Crystal	System	Functional	Remark	Result
[AuCl(OH)]⁻(aq)	linear geom., spin mult. 1	ωB97M-V/SMD//B3LYP-D4 with no outer waters	-	Au IAO atomic charge 0.40 e; IAO charge q(Cl) of the ligand atom -0.69 e; IAO charge on the hydroxide ligand -0.71 e; intrinsic atomic orbital (IAO) charge of the most positive hydrogen 0.377 e
reaction MoCp(CO)2* → MoCp(CO)* + CO* on Mo(321)	-	rev-vdW-DF2	this method missed its lab check; the saddle has no imaginary mode on a rigid slab	Ea from the adsorbed reactant 0.22 eV